Simulation summary

## monoclinic monocalcium silicate (CaSiO3) in P21/c, (1 0 -2) facet
r2SCAN results
VBM depth below vacuum (semi-local functional): 6.48 eV
semilocal electron affinity χ = E_vac − EC: 0.77 eV